Calculated properties

r2SCAN predicts that AlIrMnPd (space group I4̄m2, tetragonal) has an abs(CQ) for Ir of 220 MHz and a highest nuclear quadrupole resonance frequency of iridium of 110 MHz.

r2SCAN + spin-orbit coupling predicts that C₂TaV (space group R3̄m, rhombohedral) has an anisotropy constant K of 0.036 MJ/m³ and a magneto-crystalline anisotropy energy E_MCA of 0.0092 meV per magnetic atom.

r2SCAN + spin-orbit coupling predicts that electrons in beta-La₂O₆W (remark: The electrons are so heavy that they may hop rather than move in bands, which the calculation assumes) has a maximum S²σ/τ at room temperature of 2.7 ×10¹⁰ W/(m K² s) and a maximum S²σ/τ at 600 K of 2.2 ×10¹⁰ W/(m K² s).

r2SCAN predicts that Ba₄Cu (space group I4/m, tetragonal) has a Cu quadrupolar asymmetry parameter ηQ of 0.00.

r2SCAN + spin-orbit coupling gives Co3Ir (space group Pnma) an Ir orbital moment for magnetization along the b axis of 0.036 μ_B and a mL(Ir) with spins along the c direction of 0.089 μ_B.

r2SCAN gives B₄Ca₂IrRh₄ (space group Fmmm, orthorhombic) an abs(CQ) for Ir of 507 MHz, a highest nuclear quadrupole resonance frequency of iridium of 258 MHz and a principal component of the electric field gradient at the boron site of 0.85 ×10²¹ V/m².

r2SCAN predicts that Ga₃IrRu₂Zr₃ (space group P6̄2m, hexagonal) has a principal component of the electric field gradient at the iridium site of 35.3 ×10²¹ V/m², an Ir quadrupolar asymmetry parameter ηQ of 0.00, an abs(CQ) for Ir of 697 MHz and a highest nuclear quadrupole resonance frequency of iridium of 349 MHz.

r2SCAN predicts that CoRuW (space group Ima2, orthorhombic) has an average spin moment ms per Co site including the moments it induces of 0.54 μ_B.

r2SCAN + spin-orbit coupling predicts that InLa₂Ni₉ (space group Cmmm, orthorhombic) has an anisotropy constant K of 0.091 MJ/m³ and a magneto-crystalline anisotropy energy E_MCA of 0.034 meV per magnetic atom.

PBEsol predicts that Heusler Au₂InU has an electrical resistivity along the a axis at room temperature of 64 μΩ cm and a resistivity parallel to c at room temperature of 110 μΩ cm.

r2SCAN with HSE06 band edges gives a V_{O} center in Cd₃O₂S (space group Cc, monoclinic) (on the 4a site, fractional coordinates 0.41, 0.26, 0.64) (remark: further charges may be stable) a (2+/+) double donor level above the valence band of 1.09 eV, a (2+/+) double donor level below the conduction band of 0.05 eV, a (+/0) donor level above the valence band of 1.13 eV and a donor ionization energy (+/0) of 0.01 eV.

r2SCAN gives CaPt₂ScZn₂ (space group P3̄m1, trigonal) a T_lum (film thickness 10 nm) of 34 %.

G0W0 from r2SCAN predicts that Na3VB6O13 (space group P212121) (on the r2SCAN structure) has a calculated electronic band gap of 6.5 eV.

r2SCAN + spin-orbit coupling gives CrMnO₆Ti (space group P4₂nm, tetragonal) a mL(Mn) with spins along the c direction of -0.014 μ_B, a local orbital moment on Mn for spin quantisation along the a axis of -0.014 μ_B and a local orbital moment on Cr for spin quantisation along the a axis of -0.027 μ_B.

r2SCAN+rVV10 with HSE06 band edges gives a Pt₃Sn(111) contact to ML bismuth selenide (remark: this method failed a lab check: a barrier's change between two contacts, against spectra) a Schottky barrier height for electrons of -0.648 eV.

r2SCAN+rVV10 gives the 193Ir Mössbauer spectrum of IrS4 (space group P21/c) a quadrupole splitting (QS) at the Ir site of -1.92 mm/s, a principal component of the electric field gradient at the iridium site of -11.5 ×10²¹ V/m² and an Ir quadrupolar asymmetry parameter ηQ of 0.70.